Calculated properties

crystal & space group & method & remark & bulk modulus B0 [GPa] \\
\hline
CdHg4STe4 & Imm2 & PET-OMat-S (machine-learned potential) & - & 35 \\
Au₂Na₂O₄PbSn & C2 & SevenNet-l3i5 (machine-learned potential) & doubtful: it relaxed to a cell whose proportions differ from the given one's by over 8% & 60 \\
BaAuO₂ (barium gold oxide) & P6₃/mmc & PBEsol & - & 52 \\
Co₂Al₂PbSi (cobalt aluminum lead silicide) & Imma & MACE-MPA-0 (machine-learned potential) & - & 104 \\
Zr₃MoN₄ (zirconium molybdenum nitride) & Pmm2 & PBEsol & - & 285 \\
intermetallic Sc₂NiAl₈ & P4/mmm & PBEsol & - & 99 \\
intermetallic Sc₂FePd & P4/mmm & HSE06 & - & 121 \\
Au2AgSn & Pm & PBEsol & - & 103 \\